Computed values

| Compound | Case | Method | Remark | Result |
|---|---|---|---|---|
| N vacancy with added H near the Al2O3/GaN(0001) interface | at a depth of 4.1 Å in GaN, measured from interface 1 between its Ga face (0001) and Al2O3 | HISS | one site in one model; a metastable level in HSE06; the same calculation in HSE06 missed its lab check | Fermi level position above the GaN VBM where the stable charge state changes between +1 and 0 2.45 eV |
| interstitial H near the interface of SiO2 on GaN(1-100) | 0.1 Å into the amorphous SiO2 from interface 1, bonded to 1 O at charge +1, bonded to 1 Si at charge -1 | HISS | one site in one model; a metastable level in HSE06; the H stays a proton, with its electrons on the stack's own atoms; its depth differs with its charge; the same calculation in HSE06 missed its lab check | Fermi level position above the GaN VBM where the stable charge state changes between +1 and 0 3.71 eV |
| N-vacancy–2H complex near the interface of a Si3N4 overlayer on the polar GaN faces | at a depth of 6.0 Å in GaN, measured from interface 2 between its N face (000-1) and Si3N4 | TASK | one site in one model; the same calculation in HSE06 missed its lab check | Fermi level position above the GaN VBM where the stable charge state changes between +1 and -1 2.81 eV |
| vacant N site near the boundary between Al2SiO5 and GaN(0001) | interface 2: N-polar GaN(000-1) against Al2SiO5, site 0.8 Å into GaN with 3 Ga and 1 Si neighbours | HISS | one site in one model; one charge is only metastable; includes a wider rearrangement of the stack; the same calculation in HSE06 missed its lab check | Fermi level position above the GaN VBM where the stable charge state changes between 0 and -1 4.12 eV |